Calculated properties

Within PBEsol, the band of the symmetric C-H stretch of CH2 bonded to two C (one mode per cell) at the reacting site after the step O-H* + Ru(EtCp)(dmpd) → O-Ru(EtCp)* + Hdmpd (dmpd = 2,4-dimethylpentadienyl) on α-cristobalite SiO2(101) with 4.9 single silanols per nm² (1.6 nm² cell) (remark: the product may have lower forms) is found to have a ⟨d⟩ of the stretching bonds of 1.109 Å.

The band of the Hf-Cl stretch of Cl bonded to Hf (the higher in wavenumber of 2 such; one mode per cell) at the reacting site after the step HfCl4 → HfCl3* + Cl* on adsorbate-free Si(100) with tilted dimers in a p(2×2) arrangement (supercell cross-section 1.2 nm²) was studied in rev-vdW-DF2 (remark: the product may have lower forms), where its ⟨d⟩ of the stretching bonds equals 2.306 Å.